[PBEsol] Mg2HgS2Se (P3m1, trigonal): compression modulus = 55 GPa
[PET-MAD-S 1.6 (machine-learned potential)] Pb2HgSn2Te5 (P4mm): minimum optical phonon frequency ω_min at the Γ point (imaginary modes negative) = -41.37 cm^-1
[PBE] L12 FeNi3: DOS near E_F (about ±0.2 eV) = 0.730 states/eV per atom, mean magnitude of the group velocity on the Fermi surface = 3.305 10⁵ m/s, spin polarisation in the vicinity of the Fermi level = -59.31 %, maximum local spin moment = 2.868 Bohr magnetons; vs observed: ordered moment 3 μB (for Fe, ordered alloy, approximate value, neutron scattering)
[PBE] NiRhCo2P2 (P-62m, hexagonal), at 15 gigapascals: calculated E_g = 0.00 eV